Computed values

3C-SiC (F-43m, #216), (110) surface, 4.6 Å film with H-terminated surfaces by PBE → electron affinity (EA) 2.52 eV
ZrGeO4 (I41/a), (001) surface, 5.3 Å film by vdW-DF-cx → electron affinity (EA) 3.55 eV
rhombohedral GaS (R-3m, #166), 2D form, 2-layer slab by HSE06@PBE → electron affinity (EA) 3.59 eV
orthorhombic ZnSiN2, (010) surface, 15.8 Å thick film by HSE06@PBE → electron affinity (EA) 3.17 eV
monoclinic SnGe2STe2 (Cm, #8), (010) surface, 4.2 Å thick film by PBE → electron affinity (EA) 3.83 eV
trigonal ordered InSe0.5S0.5 (P-3m1, #164), 2D form, 2-layer slab by revPBE+D3(BJ) → electron affinity (EA) 4.63 eV
B2 CsI, (110) surface, 15.9 Å thick film by RPBE+D3(BJ) → electron affinity (EA) 1.22 eV; vs lab value: CsI (Pm-3m): electron affinity = 0.1 eV
In3PAs2 (P3m1), (11-20) surface, 6.4 Å film by HSE06 → electron affinity (EA) 4.37 eV
GaAs, (110) slab, ≈10-Å-thick layer by r2SCAN+rVV10 → electron affinity (EA) 4.21 eV
zinc-blende BP, (110) surface, 16.0 Å thick film by HSE06 → electron affinity (EA) 4.79 eV
3R-WS2, 2D form, 5-layer slab by HSE06@PBE (remark: doubtful) → electron affinity (EA) 3.90 eV
rhombohedral BiSbTe3 (R3m, #160), 2D form, 1-layer by RPBE+D3 → electron affinity (EA) 3.86 eV
wurtzite GeC (P63mc), (10-10) surface, 8.4 Å film, hydrogen-capped by PBEsol → electron affinity (EA) 1.81 eV
orthorhombic NaAlAsI (Fmmm, #69), (110) surface, 5.9 Å thick film by PBE → electron affinity (EA) 3.73 eV
orthorhombic In2Te5 (Cmc21, #36), 2D form, 1-layer by rev-vdW-DF2 → electron affinity (EA) 4.11 eV
alpha-Ga2O3, (0001) surface, 9.0 Å thick film by HSE06@PBE → electron affinity (EA) 3.57 eV; vs lab value: Ga2O3 (C2/m): electron affinity = 4 eV (approximate)